Relaxed structures from a DFT study of Ti at the coincidence interface of Rh(111) with Ti(0001)

They can include metastable forms and reference structures, such as a clean host or a free molecule. Learned potentials proposed many of the starting structures, and made any amorphous part.

A periodic cell (Rh95Ti53), relaxed in r2SCAN with the first 29 atoms held:
148
Lattice="10.749 0 0 -5.3745 9.3089 0 -5.3745 3.103 22.1486" pbc="T T T"
Ti -4.969 7.659 18.939
Ti -3.785 2.795 19.011
Ti -0.864 3.446 18.991
Ti 2.001 4.011 18.991
Ti 4.849 4.749 19.002
Ti -2.893 5.594 19.023
Ti 0.08 6.21 18.991
Ti 2.954 6.893 19.023
Ti -1.983 8.308 19.002
Ti 0.976 9.065 19.011
Ti -7.024 9.92 19.002
Ti -4.219 10.489 19.023
Ti -1.349 11.116 19.011
Rh 0.406 4.556 21.026
Rh -6.277 6.887 21.047
Rh -3.647 6.912 21.047
Rh -4.983 9.177 21.047
Rh -2.258 4.454 21.055
Rh -4.87 4.568 21.092
Rh 3.139 4.638 21.051
Rh -1.033 6.882 21.051
Rh 1.65 6.914 21.055
Rh -7.695 9.118 21.092
Rh -2.342 9.29 21.092
Rh -6.264 11.456 21.051
Rh -3.549 11.609 21.055
Rh 0.303 9.237 21.178
Rh -8.971 11.435 21.178
Rh -0.864 11.614 21.178
Rh 1.77 0.645 1.218
Rh 4.449 0.656 1.189
Rh 7.118 0.694 1.193
Rh 9.808 0.711 1.221
Rh 0.411 2.998 1.192
Rh 3.087 2.973 1.186
Rh 5.752 2.986 1.188
Rh 8.438 3.009 1.189
Rh -0.951 5.315 1.189
Rh 1.736 5.34 1.19
Rh 4.392 5.312 1.218
Rh 7.082 5.314 1.224
Rh -2.256 7.627 1.22
Rh 0.42 7.665 1.189
Rh 3.094 7.691 1.219
Rh 5.772 7.654 1.256
Rh -0.947 2.234 3.387
Rh 1.74 2.216 3.393
Rh 4.422 2.208 3.377
Rh 7.108 2.223 3.385
Rh -2.299 4.547 3.386
Rh 0.395 4.547 3.389
Rh 3.066 4.538 3.385
Rh 5.756 4.538 3.382
Rh -3.633 6.861 3.393
Rh -0.934 6.866 3.391
Rh 1.739 6.876 3.392
Rh 4.414 6.875 3.401
Rh -4.974 9.209 3.398
Rh -2.277 9.19 3.391
Rh 0.403 9.2 3.388
Rh 3.083 9.218 3.394
Rh 4.436 3.774 5.541
Rh -3.632 8.401 5.54
Rh 3.091 1.447 5.572
Rh 5.763 1.441 5.58
Rh 8.46 1.443 5.577
Rh 0.407 1.45 5.573
Rh -0.962 3.771 5.555
Rh 1.738 3.775 5.579
Rh 7.111 3.752 5.575
Rh -2.299 6.078 5.575
Rh 0.383 6.093 5.585
Rh 3.065 6.101 5.576
Rh 5.762 6.08 5.561
Rh -0.957 8.421 5.581
Rh 1.721 8.432 5.579
Rh 4.421 8.431 5.566
Rh 4.392 5.332 7.746
Rh -4.988 7.626 7.702
Rh 3.045 7.669 7.746
Rh -6.291 9.981 7.748
Rh -2.271 2.976 7.777
Rh 0.4 3.013 7.794
Rh 3.085 3.018 7.769
Rh 5.752 2.989 7.773
Rh -3.645 5.271 7.754
Rh -0.96 5.294 7.778
Rh 1.713 5.335 7.784
Rh -2.311 7.604 7.756
Rh 0.364 7.634 7.785
Rh -3.607 9.967 7.758
Rh -0.951 9.954 7.786
Rh 1.74 9.987 7.788
Ti 1.817 2.179 9.759
Rh 4.366 6.935 9.937
Rh -4.906 9.127 9.913
Rh 5.643 4.506 10.022
Rh -3.732 6.772 9.96
Rh 3.121 9.293 10.014
Rh -0.792 2.172 10.1
Rh 4.376 2.185 10.096
Rh 7.061 2.21 10.09
Rh -2.322 4.443 10.073
Rh 0.382 4.551 10.105
Rh 3.024 4.587 10.09
Rh -1.038 6.803 10.08
Rh 1.676 6.947 10.065
Rh -2.264 9.128 10.055
Rh 0.391 9.236 10.07
Ti -2.127 2.245 12.098
Ti -4.014 4.402 12.09
Ti -1.178 5.127 12.149
Ti 1.719 5.704 12.133
Ti 4.643 6.372 12.113
Ti -3.192 7.337 12.103
Ti -0.312 7.937 12.098
Ti 2.501 8.534 12.114
Ti -5.464 9.464 12.108
Ti 0.76 2.989 12.185
Ti 3.738 3.529 12.151
Ti -2.486 10.112 12.183
Ti 0.445 10.787 12.185
Ti -3.718 2.704 14.431
Ti -0.851 3.389 14.398
Ti 2.088 4.091 14.411
Ti 4.976 4.778 14.416
Ti -2.905 5.569 14.376
Ti 0.052 6.271 14.388
Ti 2.943 6.964 14.385
Ti -4.932 7.711 14.352
Ti -1.998 8.386 14.425
Ti 0.869 9.111 14.427
Ti -7.047 9.873 14.401
Ti -4.135 10.548 14.387
Ti -1.219 11.234 14.462
Ti 0.802 2.874 16.746
Ti 3.734 3.584 16.745
Ti -4.119 4.375 16.713
Ti -1.249 5.079 16.738
Ti 1.684 5.755 16.742
Ti -6.189 6.451 16.688
Ti -3.292 7.207 16.697
Ti -0.386 7.933 16.744
Ti 2.525 8.589 16.71
Ti -5.401 9.35 16.691
Ti -2.54 10.037 16.717
Ti -7.475 11.492 16.745
Ti 0.42 10.77 16.774

A slab (Rh95Ti53, net moment 14.9 μB), relaxed in r2SCAN with the first 29 atoms held:
148
Lattice="10.749 0 0 -5.3745 9.3089 0 0 0 32.92" pbc="T T F"
Ti 9.1 0.612 13.345
Ti -0.865 3.447 13.334
Ti 2.001 4.011 13.334
Ti 4.849 4.749 13.345
Ti 0.08 6.211 13.334
Ti 5.78 7.66 13.281
Ti -1.983 8.309 13.345
Ti 1.156 1.181 13.366
Ti 4.026 1.808 13.354
Ti 6.964 2.796 13.354
Ti -2.893 5.595 13.366
Ti 2.954 6.894 13.366
Ti 0.976 9.066 13.354
Rh -0.889 2.148 15.394
Rh 1.826 2.3 15.398
Rh -2.259 4.455 15.398
Rh 0.405 4.557 15.369
Rh 3.139 4.639 15.394
Rh 5.879 4.569 15.435
Rh -3.647 6.913 15.39
Rh -1.033 6.882 15.394
Rh 1.649 6.914 15.398
Rh 4.472 6.888 15.39
Rh 3.054 9.119 15.435
Rh -4.983 9.178 15.39
Rh -2.342 9.291 15.435
Rh 7.153 2.127 15.521
Rh 4.511 2.305 15.521
Rh 0.302 9.237 15.521
Ti -0.013 0.023 6.503
Ti 2.893 0.733 6.498
Ti 5.783 1.453 6.529
Ti 8.664 2.179 6.523
Ti 0.816 2.886 6.525
Ti 3.713 3.584 6.523
Ti 6.607 4.316 6.499
Ti -1.241 5.038 6.524
Ti 1.652 5.742 6.524
Ti 4.546 6.456 6.503
Ti -3.305 7.189 6.503
Ti -0.402 7.903 6.524
Ti 2.477 8.618 6.498
Ti 9.089 0.504 8.676
Ti 1.247 1.2 8.671
Ti 4.121 1.906 8.696
Ti 7.007 2.664 8.696
Ti -0.838 3.36 8.693
Ti 2.067 4.075 8.694
Ti 4.951 4.789 8.675
Ti -2.916 5.507 8.671
Ti -0.004 6.231 8.694
Ti 2.894 6.958 8.671
Ti 5.783 7.658 8.666
Ti -2.067 8.373 8.676
Ti 0.846 9.097 8.695
Ti 10.716 0.034 11.05
Ti 2.835 0.717 11.065
Ti 5.78 1.453 11.114
Ti 8.64 2.177 11.088
Ti 0.799 2.864 11.091
Ti 3.725 3.567 11.088
Ti 6.617 4.372 11.066
Ti -1.256 5.062 11.09
Ti 1.676 5.743 11.091
Ti 4.543 6.436 11.05
Ti -3.29 7.198 11.05
Ti -0.396 7.925 11.088
Ti 2.515 8.579 11.065
Rh 8.499 1.427 17.711
Rh 0.429 1.467 17.688
Rh 3.104 1.49 17.707
Rh -0.916 3.766 17.685
Rh 1.751 3.806 17.684
Rh 4.442 3.818 17.717
Rh 7.154 3.751 17.712
Rh -2.279 6.082 17.684
Rh 0.384 6.098 17.689
Rh 3.069 6.123 17.683
Rh 5.793 6.111 17.684
Rh -3.629 8.447 17.679
Rh -0.973 8.421 17.714
Rh 1.713 8.425 17.711
Rh 4.43 8.426 17.679
Rh 5.781 1.451 17.75
Rh 1.754 0.682 19.884
Rh 4.428 0.68 19.9
Rh 7.129 0.672 19.899
Rh 9.829 0.67 19.883
Rh 0.417 3 19.881
Rh 3.108 3.027 19.87
Rh 5.786 3.009 19.902
Rh 8.472 2.997 19.87
Rh -0.943 5.323 19.88
Rh 1.747 5.339 19.88
Rh 4.439 5.348 19.884
Rh 7.124 5.325 19.884
Rh -2.297 7.654 19.881
Rh 0.39 7.657 19.888
Rh 3.091 7.664 19.882
Rh 5.782 7.65 19.86
Rh -0.924 2.225 22.085
Rh 1.743 2.225 22.087
Rh 4.433 2.231 22.091
Rh 7.133 2.229 22.091
Rh 0.408 4.546 22.08
Rh -2.276 4.553 22.085
Rh 3.091 4.556 22.085
Rh 5.782 4.561 22.091
Rh -3.626 6.886 22.087
Rh -0.941 6.878 22.084
Rh 1.754 6.881 22.085
Rh 4.441 6.888 22.087
Rh -4.966 9.219 22.091
Rh -2.293 9.212 22.089
Rh 0.406 9.211 22.091
Rh 3.109 9.214 22.087
Rh 3.071 1.455 24.265
Rh 5.781 1.454 24.26
Rh 8.492 1.453 24.262
Rh -0.928 3.762 24.262
Rh 1.741 3.763 24.265
Rh 4.434 3.781 24.262
Rh 7.128 3.779 24.262
Rh -2.284 6.107 24.262
Rh 0.405 6.103 24.26
Rh 3.094 6.109 24.261
Rh 5.78 6.112 24.267
Rh -0.945 8.437 24.26
Rh 1.755 8.438 24.261
Rh -3.638 8.451 24.27
Rh 4.449 8.452 24.269
Ti 0.409 1.453 24.354
Rh 1.746 0.681 26.429
Rh 4.447 0.677 26.41
Rh 7.121 0.679 26.41
Rh 9.822 0.683 26.429
Rh 0.409 2.997 26.426
Rh 3.087 2.999 26.417
Rh 5.783 3.001 26.408
Rh 8.481 2.999 26.417
Rh -0.938 5.336 26.409
Rh 1.754 5.339 26.409
Rh 4.434 5.334 26.409
Rh 7.129 5.332 26.41
Rh -2.274 7.651 26.412
Rh 0.409 7.659 26.407
Rh 3.092 7.655 26.413
Rh 5.783 7.669 26.422

A slab (Rh96Ti53, net moment 16.1 μB), relaxed in r2SCAN with the first 29 atoms held:
149
Lattice="10.749 0 0 -5.3745 9.3089 0 0 0 32.92" pbc="T T F"
Ti 9.1 0.612 13.345
Ti -0.865 3.447 13.334
Ti 2.001 4.011 13.334
Ti 4.849 4.749 13.345
Ti 0.08 6.211 13.334
Ti 5.78 7.66 13.281
Ti -1.983 8.309 13.345
Ti 1.156 1.181 13.366
Ti 4.026 1.808 13.354
Ti 6.964 2.796 13.354
Ti -2.893 5.595 13.366
Ti 2.954 6.894 13.366
Ti 0.976 9.066 13.354
Rh -0.889 2.148 15.394
Rh 1.826 2.3 15.398
Rh -2.259 4.455 15.398
Rh 0.405 4.557 15.369
Rh 3.139 4.639 15.394
Rh 5.879 4.569 15.435
Rh -3.647 6.913 15.39
Rh -1.033 6.882 15.394
Rh 1.649 6.914 15.398
Rh 4.472 6.888 15.39
Rh 3.054 9.119 15.435
Rh -4.983 9.178 15.39
Rh -2.342 9.291 15.435
Rh 7.153 2.127 15.521
Rh 4.511 2.305 15.521
Rh 0.302 9.237 15.521
Ti 8.668 2.196 4.742
Ti 10.639 0.092 6.426
Ti 6.676 4.234 6.425
Ti 2.499 8.732 6.427
Ti 2.819 0.725 6.506
Ti 5.869 1.505 6.452
Ti 0.698 2.871 6.452
Ti 3.731 3.575 6.506
Ti -1.26 4.931 6.454
Ti 1.615 5.733 6.501
Ti 4.538 6.497 6.482
Ti -3.275 7.14 6.505
Ti -0.395 7.967 6.525
Ti 8.66 2.185 7.014
Ti 2.08 4.043 8.65
Ti 4.963 4.841 8.63
Ti 2.839 6.957 8.627
Ti 5.82 7.687 8.631
Ti 1.151 1.237 8.655
Ti 4.109 1.863 8.663
Ti -2.904 5.43 8.657
Ti -0.05 6.267 8.659
Ti -2.079 8.374 8.681
Ti 0.892 9.164 8.678
Ti 9.12 0.332 8.842
Ti 6.814 2.715 8.859
Ti -0.711 3.492 8.863
Ti 8.636 2.182 11.024
Ti 4.523 6.463 11.034
Ti -3.293 7.189 11.048
Ti 0.008 0.019 11.062
Ti 2.822 0.726 11.061
Ti 5.747 1.419 11.12
Ti 0.85 2.853 11.1
Ti 3.757 3.572 11.072
Ti 6.604 4.425 11.071
Ti -1.267 5.113 11.099
Ti 1.662 5.715 11.076
Ti -0.387 7.932 11.086
Ti 2.479 8.538 11.07
Rh 8.5 1.429 17.714
Rh 0.43 1.467 17.683
Rh 3.104 1.492 17.71
Rh 5.782 1.454 17.749
Rh -0.917 3.767 17.689
Rh 1.753 3.805 17.688
Rh 4.445 3.82 17.714
Rh 7.154 3.754 17.712
Rh -2.28 6.082 17.683
Rh 0.385 6.098 17.689
Rh 3.072 6.122 17.682
Rh 5.794 6.108 17.683
Rh -3.629 8.447 17.683
Rh -0.973 8.421 17.715
Rh 1.713 8.425 17.711
Rh 4.431 8.426 17.683
Rh 1.757 0.681 19.881
Rh 4.431 0.679 19.898
Rh 7.127 0.671 19.898
Rh 9.827 0.669 19.881
Rh 0.417 3.004 19.878
Rh 3.101 3.021 19.887
Rh 5.787 3.009 19.898
Rh 8.48 2.991 19.887
Rh -0.942 5.325 19.879
Rh 1.747 5.341 19.878
Rh 4.439 5.349 19.879
Rh 7.125 5.326 19.881
Rh -2.295 7.653 19.88
Rh 0.39 7.657 19.887
Rh 3.089 7.663 19.881
Rh 5.782 7.66 19.877
Rh -0.931 2.23 22.082
Rh 1.752 2.23 22.082
Rh 4.438 2.232 22.088
Rh 7.129 2.23 22.088
Rh -2.278 4.556 22.082
Rh 0.408 4.557 22.078
Rh 3.093 4.56 22.082
Rh 5.782 4.562 22.086
Rh -3.624 6.884 22.084
Rh -0.937 6.88 22.082
Rh 1.751 6.884 22.082
Rh 4.439 6.885 22.084
Rh -4.966 9.21 22.085
Rh -2.283 9.208 22.086
Rh 0.406 9.209 22.088
Rh 3.1 9.209 22.085
Rh 0.408 1.453 24.265
Rh 3.093 1.454 24.264
Rh 5.781 1.454 24.264
Rh 8.47 1.453 24.263
Rh -0.937 3.78 24.263
Rh 1.75 3.782 24.263
Rh 4.437 3.783 24.263
Rh 7.124 3.782 24.265
Rh -2.283 6.108 24.265
Rh 0.405 6.109 24.263
Rh 3.094 6.11 24.265
Rh 5.78 6.11 24.268
Rh -3.625 8.435 24.268
Rh -0.939 8.435 24.264
Rh 1.751 8.435 24.264
Rh 4.438 8.435 24.268
Rh 1.756 0.678 26.421
Rh 4.442 0.677 26.418
Rh 7.128 0.679 26.418
Rh 9.817 0.68 26.42
Rh 0.412 3.006 26.417
Rh 3.098 3.006 26.418
Rh 5.784 3.005 26.418
Rh 8.472 3.005 26.418
Rh -0.933 5.331 26.417
Rh 1.753 5.333 26.417
Rh 4.439 5.333 26.42
Rh 7.127 5.331 26.421
Rh -2.276 7.657 26.42
Rh 0.41 7.659 26.418
Rh 3.097 7.662 26.421
Rh 5.785 7.66 26.422

A slab (Rh96Ti53, net moment 12.4 μB), relaxed in r2SCAN with the first 29 atoms held:
149
Lattice="10.749 0 0 -5.3745 9.3089 0 0 0 32.92" pbc="T T F"
Ti 9.1 0.612 13.345
Ti -0.865 3.447 13.334
Ti 2.001 4.011 13.334
Ti 4.849 4.749 13.345
Ti 0.08 6.211 13.334
Ti 5.78 7.66 13.281
Ti -1.983 8.309 13.345
Ti 1.156 1.181 13.366
Ti 4.026 1.808 13.354
Ti 6.964 2.796 13.354
Ti -2.893 5.595 13.366
Ti 2.954 6.894 13.366
Ti 0.976 9.066 13.354
Rh -0.889 2.148 15.394
Rh 1.826 2.3 15.398
Rh -2.259 4.455 15.398
Rh 0.405 4.557 15.369
Rh 3.139 4.639 15.394
Rh 5.879 4.569 15.435
Rh -3.647 6.913 15.39
Rh -1.033 6.882 15.394
Rh 1.649 6.914 15.398
Rh 4.472 6.888 15.39
Rh 3.054 9.119 15.435
Rh -4.983 9.178 15.39
Rh -2.342 9.291 15.435
Rh 7.153 2.127 15.521
Rh 4.511 2.305 15.521
Rh 0.302 9.237 15.521
Ti 8.675 2.193 4.654
Ti 10.652 0.097 6.439
Ti 6.676 4.237 6.439
Ti 2.495 8.735 6.429
Ti 2.818 0.721 6.502
Ti 5.867 1.5 6.469
Ti 0.711 2.863 6.47
Ti 3.739 3.576 6.495
Ti -1.26 4.926 6.456
Ti 1.623 5.726 6.491
Ti 4.534 6.496 6.472
Ti -3.267 7.131 6.505
Ti -0.382 7.964 6.524
Ti 8.654 2.192 6.976
Ti 2.088 4.05 8.65
Ti 4.961 4.838 8.627
Ti 2.844 6.96 8.621
Ti 5.817 7.676 8.627
Ti 1.166 1.227 8.665
Ti 4.103 1.87 8.662
Ti -2.896 5.429 8.662
Ti -0.041 6.257 8.653
Ti -2.073 8.373 8.679
Ti 0.89 9.157 8.684
Ti 9.119 0.344 8.829
Ti 6.822 2.712 8.853
Ti -0.712 3.479 8.854
Ti 8.637 2.179 11.027
Ti 4.524 6.46 11.034
Ti -3.293 7.191 11.046
Ti 0.004 0.018 11.062
Ti 2.826 0.724 11.063
Ti 5.747 1.421 11.122
Ti 0.849 2.855 11.101
Ti 3.756 3.572 11.072
Ti 6.604 4.422 11.072
Ti -1.264 5.108 11.099
Ti 1.664 5.718 11.076
Ti -0.388 7.928 11.086
Ti 2.484 8.541 11.07
Rh 8.5 1.43 17.714
Rh 0.43 1.467 17.683
Rh 3.104 1.492 17.711
Rh 5.782 1.454 17.749
Rh -0.917 3.767 17.689
Rh 1.753 3.805 17.689
Rh 4.445 3.82 17.715
Rh 7.154 3.754 17.712
Rh -2.28 6.082 17.683
Rh 0.385 6.098 17.689
Rh 3.072 6.122 17.682
Rh 5.795 6.108 17.683
Rh -3.629 8.447 17.683
Rh -0.973 8.421 17.715
Rh 1.713 8.425 17.711
Rh 4.431 8.426 17.683
Rh 1.757 0.681 19.882
Rh 4.431 0.68 19.898
Rh 7.127 0.671 19.898
Rh 9.827 0.669 19.881
Rh 0.417 3.004 19.879
Rh 3.101 3.022 19.887
Rh 5.787 3.009 19.898
Rh 8.48 2.991 19.888
Rh -0.942 5.325 19.879
Rh 1.748 5.342 19.879
Rh 4.439 5.349 19.879
Rh 7.125 5.326 19.882
Rh -2.295 7.653 19.88
Rh 0.39 7.657 19.888
Rh 3.089 7.663 19.881
Rh 5.782 7.66 19.877
Rh -0.931 2.23 22.082
Rh 1.752 2.23 22.083
Rh 4.438 2.232 22.088
Rh 7.129 2.23 22.088
Rh -2.279 4.556 22.083
Rh 0.408 4.557 22.078
Rh 3.093 4.56 22.082
Rh 5.782 4.562 22.086
Rh -3.624 6.884 22.084
Rh -0.937 6.88 22.082
Rh 1.751 6.884 22.082
Rh 4.439 6.885 22.084
Rh -4.966 9.21 22.085
Rh -2.283 9.208 22.086
Rh 0.406 9.209 22.088
Rh 3.1 9.209 22.086
Rh 0.408 1.453 24.266
Rh 3.093 1.454 24.265
Rh 5.781 1.454 24.264
Rh 8.47 1.453 24.263
Rh -0.937 3.78 24.264
Rh 1.75 3.782 24.264
Rh 4.437 3.783 24.264
Rh 7.124 3.782 24.265
Rh -2.283 6.108 24.265
Rh 0.405 6.108 24.264
Rh 3.093 6.11 24.266
Rh 5.78 6.11 24.268
Rh -3.625 8.435 24.269
Rh -0.939 8.434 24.264
Rh 1.75 8.435 24.265
Rh 4.438 8.435 24.269
Rh 1.756 0.677 26.421
Rh 4.442 0.677 26.419
Rh 7.128 0.679 26.418
Rh 9.817 0.68 26.42
Rh 0.412 3.006 26.418
Rh 3.098 3.005 26.418
Rh 5.784 3.005 26.419
Rh 8.472 3.005 26.418
Rh -0.933 5.331 26.418
Rh 1.753 5.333 26.418
Rh 4.439 5.333 26.421
Rh 7.127 5.331 26.421
Rh -2.276 7.657 26.42
Rh 0.41 7.659 26.418
Rh 3.097 7.662 26.422
Rh 5.785 7.66 26.423
